ωB97M-V//ωB97X-D3(BJ) run on dissociative electron ionisation of an isolated W(CO)2(NH3) molecule into W(CO)2⁺, neutral NH3 and 2 outgoing electrons (remark: not checked against measurements; a ground state's spin is unsure) finished: 0 K thermochemical threshold energy = 8.58 eV
B2GP-PLYP-D3(BJ)//ωB97X-D3(BJ) run on gas-phase dissociative ionization e⁻ + SeH(NHMe) → Se(NHMe)⁺ + H + 2 e⁻ (remark: not checked against measurements) finished: 0 K thermochemical threshold energy = 10.67 eV
r2SCAN-D4//ωB97X-D3(BJ) run on the gas-phase ion-pair formation e⁻ + InBr3(CO) → InBr3⁻ + CO⁺ + e⁻ (remark: not checked against measurements) finished: 0 K thermochemical threshold energy = 11.62 eV
PBE0-D3(BJ)//ωB97X-D3(BJ) run on gas-phase electron-impact dissociative ionization PO + e⁻ → O⁺ + P + 2e⁻ (remark: not checked against measurements) finished: 0 K thermochemical threshold energy = 19.78 eV
B2GP-PLYP-D3(BJ)//ωB97X-D3(BJ) run on gas-phase dissociative electron attachment e⁻ + SiCl3(StBu) → SiCl2(StBu)⁻ + Cl (remark: not checked against measurements) finished: 0 K thermochemical threshold energy = 2.04 eV
CCSD(T)//ωB97X-D3(BJ) run on the gas-phase ion-pair formation e⁻ + SbBr → Sb⁺ + Br⁻ + e⁻ (remark: not checked against measurements; an atom's spin-orbit lowering may be too small) finished: 0 K thermochemical threshold energy = 7.92 eV
CCSD(T)//ωB97X-D3(BJ) run on the gas-phase dissociative ionization e⁻ + SnHMe2 → SnHMe⁺ (rearranged) + CH3 + 2 e⁻ (remark: not checked against measurements) finished: 0 K thermochemical threshold energy = 8.90 eV
r2SCAN-D4//ωB97X-D3(BJ) run on the gas-phase dissociative ionization e⁻ + AlH2Cl → AlH2⁺ + Cl + 2 e⁻ (remark: not checked against measurements) finished: 0 K thermochemical threshold energy = 12.34 eV
r2SCAN-D4//ωB97X-D3(BJ) run on gas-phase dissociative electron attachment e⁻ + SiH2=NH → SiH2⁻ + NH, parent molecule: silanimine (remark: not checked against measurements) finished: 0 K thermochemical threshold energy = 3.33 eV
B2GP-PLYP-D3(BJ)//ωB97X-D3(BJ) run on the gas-phase dissociative electron attachment e⁻ + InF3(C2H4) → InF2(C2H4)⁻ (as loosely held pieces) + F (remark: not checked against measurements) finished: 0 K thermochemical threshold energy = 1.61 eV
r2SCAN-D4//ωB97X-D3(BJ) run on gas-phase dissociative electron attachment e⁻ + CH2=CMeCOOMe → CH3OCO⁻ + CH3CCH2, parent molecule: methyl methacrylate (remark: not checked against measurements) finished: 0 K thermochemical threshold energy = 2.92 eV
B2GP-PLYP-D3(BJ)//ωB97X-D3(BJ) run on Cl⁻ formation from gaseous SbOCl2 by electron-induced ion-pair dissociation, leaving SbOCl⁺ (remark: not checked against measurements) finished: 0 K thermochemical threshold energy = 8.11 eV
PBE0-D3(BJ)//ωB97X-D3(BJ) run on reaction C5F10O(g) + e⁻ → CF3CFC(O)CF3(g) + CF3⁻(g), parent molecule: perfluoro(3-methyl-2-butanone) (remark: not checked against measurements) finished: 0 K thermochemical threshold energy = 1.55 eV
ωB97M-V//ωB97X-D3(BJ) run on the gas-phase dissociative ionization e⁻ + GeMe2(NH2) → GeMe2⁺ + NH2 + 2 e⁻ (remark: not checked against measurements) finished: 0 K thermochemical threshold energy = 10.31 eV
r2SCAN-D4//ωB97X-D3(BJ) run on the gas-phase dissociative electron attachment e⁻ + SnOCl2 → SnCl2 + O⁻ (remark: not checked against measurements) finished: 0 K thermochemical threshold energy = 0.95 eV
B2GP-PLYP-D3(BJ)//ωB97X-D3(BJ) run on gas-phase ion-pair formation e⁻ + Si(nPr)(OMe)2 → Si(OMe)2⁺ + nPr⁻ + e⁻ (remark: not checked against measurements) finished: 0 K thermochemical threshold energy = 10.10 eV
B2GP-PLYP-D3(BJ)//ωB97X-D3(BJ) run on gas-phase ion-pair formation e⁻ + GaMe2(StBu) → GaMe2⁺ + StBu⁻ + e⁻ (remark: not checked against measurements) finished: 0 K thermochemical threshold energy = 7.55 eV
CCSD(T)//ωB97X-D3(BJ) run on the gas-phase ion-pair formation e⁻ + Sb(NMe2) → Sb⁻ + NMe2⁺ + e⁻ (remark: not checked against measurements; a ground state's spin is unsure; the ion is taken intact, though it has a lower isomer) finished: 0 K thermochemical threshold energy = 9.76 eV
r2SCAN-D4//ωB97X-D3(BJ) run on loss of Cl⁻ from VCl3(NCO) on gas-phase electron attachment to leave neutral VCl2(NCO) (remark: not checked against measurements) finished: 0 K thermochemical threshold energy = -0.06 eV
PBE0-D3(BJ)//ωB97X-D3(BJ) run on reaction AlF2(NH2)(g) + e⁻ → AlF2(g) + NH2⁻(g) (remark: not checked against measurements) finished: 0 K thermochemical threshold energy = 3.86 eV
B2GP-PLYP-D3(BJ)//ωB97X-D3(BJ) run on dissociative electron attachment to gas-phase As(NH2) giving As⁻ + NH2 (remark: not checked against measurements; a ground state's spin is unsure) finished: 0 K thermochemical threshold energy = 1.87 eV
B2GP-PLYP-D3(BJ)//ωB97X-D3(BJ) run on gas-phase dissociative ionization e⁻ + GaMe2(Me-amd) → GaMe2⁺ + Me-amd + 2 e⁻, Me-amd: N,N'-dimethylacetamidinato (remark: not checked against measurements) finished: 0 K thermochemical threshold energy = 10.23 eV
CCSD(T)//ωB97X-D3(BJ) run on H⁻ formation from gaseous CHFI2 by electron-induced ion-pair dissociation, leaving CFI2⁺ (remark: not checked against measurements) finished: 0 K thermochemical threshold energy = 10.93 eV
PBE0-D3(BJ)//ωB97X-D3(BJ) run on gas-phase dissociative ionization e⁻ + BCl2(OSiMe3) → BCl2 + OSiMe3⁺ (rearranged) + 2 e⁻ (remark: not checked against measurements) finished: 0 K thermochemical threshold energy = 12.34 eV